Simulation summary

gaseous Cr(C6H6)(CO)2, name: (benzene)dicarbonylchromium by ωB97M-V without VV10//ωB97X-D3(BJ) (remark: a ground state's spin is unsure) -> dipole moment 3.11 D
gaseous triplet CuH(SiHCl2)(hfac), hfac: hexafluoroacetylacetonate by ωB97X-D3(BJ) (remark: a species has a lower, rearranged form; a species is a high-lying triplet, not what would really form) -> dipole moment 1.60 D